First-principles data

Compound, Case, Method, Remark, Isotropic hyperfine interaction with the ²⁹Si nucleus [MHz], ²⁹Si anisotropic hyperfine parameter b (with A∥ = a + 2b) [MHz]
3C-SiC, "vanadium substitutional on Si, 3C polytype, charge 0, spin 1/2, about D2d symmetry, nucleus: Si with 4 C at 1.88 to 1.89 Å, 3.09 Å from the atom with the most spin, mean of 4 alike", HSE06, the isotropic part lacks core polarization, -0.52, -0.41